Simulation summary

Task: estimate the RPBE on rescaled rev-vdW-DF2 geometries result for Zn in place of one Ti atom 3.1 Å below the Si/Ti-terminated TiSi(210) surface (axes b < c < a) (remark: the same calculation in rev-vdW-DF2 missed its lab check on pure metals).
Answer: energy to replace one titanium atom with zinc using the elemental solids as reservoirs 2.79 eV and E_seg (vs. equivalent site 5.1 Å deep, negative when this site is preferred) -0.26 eV

Task: estimate the rev-vdW-DF2 result for Si/Ti-terminated C54-TiSi2(131) with one Si atom 2.8 Å below the surface replaced by Ni (a < b < c setting) (remark: this method missed its lab check on pure metals).
Answer: substitution energy E_sub (Ni from FM bulk Ni, Si to bulk Si) 0.69 eV and E_seg (vs. equivalent site 4.6 Å deep, negative when this site is preferred) -0.43 eV

Q: What does RPBE on rescaled rev-vdW-DF2 geometries give for Ir in place of one Ti atom 5.1 Å below the Si/Ti-terminated Ti5Si3(0001) surface (remark: the same calculation in rev-vdW-DF2 missed its lab check on pure metals)?
A: The energy to replace one titanium atom with iridium using the elemental solids as reservoirs is 0.39 eV.

Task: estimate the RPBE on rescaled rev-vdW-DF2 geometries result for Zr_Mo defect 1.2 Å beneath the Si-terminated hexagonal MoSi2(10-11) surface (remark: the same calculation in rev-vdW-DF2 missed its lab check on pure metals).
Answer: energy to replace one molybdenum atom with zirconium using the elemental solids as reservoirs -0.37 eV and E_seg (vs. equivalent site 4.6 Å deep, negative when this site is preferred) -0.62 eV